crystal; symmetry; case; functional; result
Be4ZnS5; Cm; temperature: 300, bands: hse06, carriers: holes, doping: 19; r2SCAN's bands fitted to HSE06's (with spin-orbit coupling); bandgap of the input band structure (HSE06 with SOC) 3.94 eV
LaCaH5; R-3m; -; r2SCAN; calculated band-gap energy 0.4 eV
Sn2Hg3Rb2F12; C2/m; -; r2SCAN+rVV10; "crystal density 6.38 g/cm3; cohesive energy (E_coh) 3.59 eV per atom"
Ag3BrCl2; P-3m1; -; r2SCAN; static dielectric constant ε_0 12
ZnCu4Pt4; I4/mmm; -; r2SCAN; E_form -0.2 eV per atom
In2Hg4BaGe2; P4/mmm; wavelength: 532, thickness: 10; PBEsol; "chroma 3; α_sol (flat surface) 25 %; luminous transmittance in daylight (10 nm film) 19 %; spectral width of the hyperbolic region 0.00 eV; polarization-dependent reflectance difference (532 nm) 2 points"
Ca2GeI6; R-3; -; r2SCAN with spin-orbit coupling; "valence-band-edge spin splitting calculated with r²SCAN 0.000 meV; α_R (VBM, r2SCAN) 0.00 eV Å; CBM spin splitting (r2SCAN) 0.000 meV; α_R (CBM, r2SCAN) 0.00 eV Å; valley splitting at the valence band maximum (r2SCAN) 0.000 meV"
ZnIBr; Cc; -; r2SCAN+rVV10; E_form -0.8 eV per atom
K2NaCu3As2; R3m; -; r2SCAN; "crystal density 4.05 g/cm3; decomposition energy ΔE_d (compound minus competing phases) 15 meV atom⁻¹; cohesive energy (E_coh) 2.91 eV per atom"
thallium tellurite; P3; -; an optimally tuned hybrid with spin-orbit coupling; calculated band-gap energy 3.6 eV
AlMoHf; Cmcm; -; r2SCAN, at 300 K with vibrations; mean atomic volume at T = 300 K (r²SCAN, lattice vibrations included) 17.67 Å3/atom
Mg2NCl; R-3m; -; r2SCAN+rVV10; "crystal density 2.95 g/cm3; decomposition energy ΔE_d (compound minus competing phases) -9 meV atom⁻¹; cohesive energy (E_coh) 3.88 eV per atom"
PbCs4F6; R-3c; -; PBEsol; V/N 24 Å3/atom
Sc2SbO2; I4/mmm; -; r2SCAN+rVV10, for the best-conducting or the mean polarisation; lowest plasmon energy (best-conducting or mean polarization) 1.98 eV
Ti4InN3; P63/mmc; -; PBEsol; current spin polarization P (majority minus minority) 0.0 %
ScMg2; Fd-3m; -; r2SCAN; E_form 0.0 eV per atom